DFT results

Ni1 P1 Se3 in #12, Si substitutional on P, 1 out of 6 by vdW-DF-cx (remark: not the ground state; doubtful: the moment doesn't fit the electron count, so bands are partly filled on this k-mesh) -> calculated electronic gap between occupied and empty levels 0.000 eV
Ca8BiSb5 in I-4, In substituting for Sb (site 1 of 2), 1 in 10 by DFT (r2SCAN) -> energy of substitution 1.0 eV
InAl5As5Sb in Cm, neutral Sb-on-As antisite (site 5 of 5), 36-atom cell by DFT-PBEsol -> calculated largest E_g near the Fermi energy 0.767 eV, calculated electronic gap between occupied and empty levels 0.767 eV
Se2 Zr1 in #166 by r²SCAN+D3(BJ) -> stiffness matrix element C44 3.99 GPa, ν (Hill average) 0.282
Ge2 Ni1 Sr1(001) in #63, film thickness 8.3 Å by DFT (LDA) -> density of states within about 0.2 eV of the Fermi energy 0.657 states/eV per atom
Mo1 Ta3 W1 in #12 by DFT-PBEsol -> density of states within about 0.2 eV of the Fermi energy 0.764 states/eV per atom, isotropic shear modulus μ (Hill approximation) 79.93 GPa, E_Hill 216.0 GPa, ν (Hill average) 0.351, speed of sound (longitudinal, polycrystalline) 4.613 km s⁻¹, transverse acoustic velocity v_T in polycrystalline form 2.208 km s⁻¹
Nb2 S8 Ta1 W1 in #25, Cl substitutional on S (next to 1 Nb and 2 Ta), 1 out of 16 by HSE06+D3(BJ) -> density of states within about 0.4 eV of the Fermi energy 0.296 states/eV per atom
Ge3 Si7 Sn2 in #6, neutral Ge antisite on the Si site (site 4 of 7), 24-site supercell by DFT-PBEsol -> calculated largest E_g near the Fermi energy 0.203 eV, calculated electronic gap between occupied and empty levels 0.203 eV
Cu2 Ge1 S3(010) in #43, film thickness 5.6 Å by HSE12s -> valence band maximum below the vacuum level 6.0 eV
Ta3Mo in Fm-3m, neutral Mo-on-Ta antisite (next to 4 Mo and 4 Ta), 32-atom cell, Ta-rich by DFT (r2SCAN) -> formation energy E_f 0.0 eV
Ag1 As2 Na1 Ra1 in #22 by hybrid DFT (HSE06) -> density of states within about 0.4 eV of the Fermi energy 0.087 states/eV per atom
Ca1 Mg1 N3 Ta1(001) in #11, film thickness 7.7 Å by DFT-PBEsol -> specific surface energy 1.8 J m⁻²
Al1 Ba2 Sn3 Zn4 in #21 by DFT (r2SCAN) -> a-axis lattice constant 6.574 Å, length of lattice vector b 6.580 Å, c-axis length 11.39 Å
Ga4 In2 Se1 Te5, neutral vacant Te site (site 5 of 5) in a sheet, 36-site supercell by DFT (LDA) (remark: doubtful) -> valence band maximum below the vacuum level 5.3 eV
A15 Cr3Rh in #223 by r²SCAN-L -> density of states within about 0.4 eV of the Fermi energy 1.450 states/eV per atom
D019 WIr3 in #194, Fe substitutional on W, 1 out of 6 by PBEsol+DMFT -> max. long-lived d moment (PM state) 2.672 Bohr magnetons, max. instantaneous d moment 2.869 Bohr magnetons
Cd6 Te7 Zn1 in #160, neutral Cd antisite on the Te site (site 7 of 7), 42-atom host supercell, chemical potentials taken from the elemental phases by hybrid DFT (HSE06) (remark: doubtful: it includes the strain energy of another functional's geometry) -> formation energy E_f 4.0 eV
La1 Mg1 N1 O1 in #26, Au substitutional on Mg, 1 out of 8 by DFT (r2SCAN) -> energy of substitution 3.3 eV
ordered Hf0.8Zr0.2C in #139 by PET-OMat-S (machine-learned potential) -> isotropic shear modulus μ (Hill approximation) 165.3 GPa, E_Hill 400.6 GPa, stiffness matrix element C11 447.0 GPa, stiffness matrix element C12 141.6 GPa, stiffness matrix element C13 106.0 GPa, stiffness matrix element C33 482.2 GPa
CaPt2Ga2 in I4/mmm, (100) surface, 4.1 Å film by HSEsol -> workfunction 3.7 eV
Sn3Ge8Si3 in P1, Pb substituting for Si (next to 4 Ge), 1 in 6 by r²SCAN+SOC -> density of states within about 0.4 eV of the Fermi energy 0.061 states/eV per atom
N1 Ti2 in #164 by OFR2 -> density of states within about 0.4 eV of the Fermi energy 0.788 states/eV per atom
Al1 Ca1 Ir2 Nb1 in #119 by hybrid DFT (HSE06) -> density of states within about 0.2 eV of the Fermi energy 0.581 states/eV per atom
Mg1 Rh1 Si2 in #63 by hybrid DFT (HSE06) -> density of states within about 0.2 eV of the Fermi energy 0.238 states/eV per atom